Simulation summary

| formula | symmetry | functional | average DOS within approximately ±0.2 eV of the Fermi level [states/eV per atom] | mean Fermi speed [10⁵ m/s] | G_VRH [GPa] | VRH-averaged elastic modulus E [GPa] | elastic constant C11 [GPa] | elastic constant C12 [GPa] |
|---|---|---|---|---|---|---|---|---|
| VMo3 | Fm-3m | HSE06 | 0.389 | 8.130 | 112.4 | 296.4 | 498.8 | 158.8 |